First-principles data

With PBE+U, we obtain for Ba4Mn3F14 in P-62m a formation enthalpy of -3.67 eV atom⁻¹.